formula	symmetry	case	functional	remark	result
Ba2SnTe3	C2/c	(001) surface, 4.5 Å film	HSE06	-	computed smallest direct gap 1.444 eV
Ba2SmCu3O6	P4/mmm	-	mBEEF	-	net moment 0.4 μB/atom
Mg4Zn3NiO8	P3m1	-	PBEsol	doubtful: the cell and its end members may not have kept one structure	energy of mixing from MgZnO2 and MgNiO2 in the P3m1 structure 44.79 meV/atom
NbSe2	P63/mmc	Bi-for-Nb substitution (site 2 of 2), 1 in 12	rVV10	-	density of states within about 0.4 eV of the Fermi level 0.604 states/eV per atom
MnNiN2	I-42d	Zn-for-Ni substitution, 1 in 8	r2SCAN+rVV10	-	density of states within about 0.4 eV of the Fermi level 0.658 states/eV per atom
TiNiSi	P-62m	Ga-for-Si substitution (next to 3 Ni and 6 Ti), 1 in 9	r2SCAN	-	lattice constant a 6.074 Å; lattice constant c 3.673 Å; mean distance from the doped site to its 9 nearest neighbours 2.533 Å; change in volume per atom 0.733 %
TiVSn	I4/mmm	-	PBEsol	-	energy of formation -0.2 eV/atom
Hg3Zn2Se5	Cm	Bi-for-Hg substitution (site 2 of 3), 1 in 9	HSE06	doubtful: it includes the strain energy of another functional's geometry	substitution energy 1.2 eV